Compound & Symmetry & System & Method & Remark & Result \\
\hline
antipolar orthorhombic (Pbca) HfO2 with Y on 6.25% of the cation sites and compensating vacancies on 1.56% of the O sites, with the dopants filling adjacent cation planes in turn, normal to the polar phase's b axis & - & stress-free, Hf30Y2O63 cell & HSE06 on r²SCAN+rVV10 geometries & not checked against measurements & calculated electronic band gap (counting any defect levels) 5.23 eV \\
wurtzite ZnO & P63mc & Bi on Zn's site, charge +1, no free-carrier scattering, 1e20 defects/cm³, averaged over directions & PBEsol (partly with r²SCAN force constants) + T-matrix and Boltzmann transport & the same calculation in r2SCAN missed its lab check on dopants that give free carriers; the defect's scattering is probably a little low & lattice thermal conductivity κ$_L$ at 200 K 31.0 W/m·K; lattice thermal conductivity κ$_L$ at 400 K 18.2 W/m·K; lattice thermal conductivity κ$_L$ at 600 K 12.5 W/m·K \\
OH-terminated amorphous HfO$_2$ (6.7 OH nm⁻²) & - & reaction O-H* + HfCp(NMe2)3 → O-Hf(C5H5)(NMe2)2* + HNMe2 (HfCp(NMe2)3 = (cyclopentadienyl)tris(dimethylamido)hafnium) at a full inhibitor layer of acetylacetone (enol) (bound by Hacac + OH* → C5H7O2* + H2O; 3.3 per nm²), less one molecule per cell,, 1.19 nm² supercell & rev-vdW-DF2//r²SCAN+rVV10 & not checked against measurements; a surface atom is drawn up, over an unknown barrier; an unconfirmed saddle; one patch of a glass that a learned potential made & saddle-point energy relative to the isolated reactants 0.90 eV; activation energy E$_a$ referenced to the adsorbed state 1.54 eV; change in transition-state energy due to the inhibitor (inhibited − uninhibited, most favorable site on each) 2.30 eV \\
gas-phase dipolar dissociation e⁻ + HfF$_4$(C$_2$H$_4$) → HfF$_4$⁻ + C$_2$H$_4$⁺ + e⁻ & - & - & B2GP-PLYP-D3(BJ)//ωB97X-D3(BJ) & not checked against measurements & thermochemical threshold at 0 K 10.25 eV \\
gas-phase dissociative ionization e⁻ + SiH2(OEt)2 → SiH(OEt)2⁺ + H + 2 e⁻ & - & - & r²SCAN-D4//ωB97X-D3(BJ) & not checked against measurements & thermochemical threshold at 0 K 10.11 eV \\
the gas-phase reaction CH3CH2OH + cyclo[NHSiH2NHSiH2] → CH3CH2OSiH2NHSiH2NH2 & - & second reactant: a molecular model of a silazane ring of two Si; surface modeled: silicon nitride & CCSD(T)//ωB97X-D3(BJ) & not checked against measurements; a structure keeps a stray imaginary mode & enthalpy change from reactants to products at 298 K -139.5 kJ mol⁻¹ \\
wurtzite-type AlN with yttrium on 25% of the cation sites, segregated to every second (0001) plane & - & unstrained single-domain Al$_{36}$Y$_{12}$N$_{48}$ supercell & r²SCAN+rVV10 & this method missed its lab check & piezoelectric tensor component d$_{33}$ 8.3 pm/V; piezoelectric tensor component d$_{31}$ -3.7 pm/V; piezoelectric tensor component d$_{15}$ -7.9 pm/V; effective piezoelectric coefficient d33,f of a clamped film along c 5.19 pm/V \\
amorphous organosilicate dielectric (SiCOH) averaging 0.67 methyl groups per silicon atom (simulated as Si$_{27}$C$_{18}$O$_{45}$H$_{54}$) & - & one Ne atom, at the TS, bottleneck of one cell, d(center–nearest atom) = 2.07 Å in the unperturbed host, guest–host d$_{min}$ = 2.48 Å for Ne···H & r²SCAN+rVV10 & the glass is a bond-switching model & Bader charge on Ne -0.02 e; maximum host-atom displacement 0.58 angstrom; distortion energy of the glass matrix 0.04 eV \\